Computed values

- clean Cu(111), Fe atom (in C4FeO4; bonded to 4 C, and to 3 Cu of the surface) of reacted Fe(CO)5 (split into C4FeO4 (on Cu) and CO (on Cu)), coverage 1.14 per nm²: r2SCAN+rVV10 (remark: other products may be lower) shortest bond length Fe-C 1.76 Å, longest bond length Fe-C 1.82 Å, shortest bond length Fe-Cu (to the surface) 2.49 Å, longest bond length Fe-Cu (to the surface) 2.64 Å, height above the adsorbate-free surface's top heavy atom 2.1 Å